DFT results

Ru at the Σ5 (210)[001] symmetric tilt grain boundary in fcc Rh (substituting for Rh, 6.19 solute atoms per nm²) was studied in r²SCAN, where its min. Ru-Rh interatomic distance, d_min equals 2.34 angstrom, its Bader partial charge on the Ru solute equals 0.24 e and its GB expansion along the plane normal, referenced to the clean GB equals -0.04 angstrom.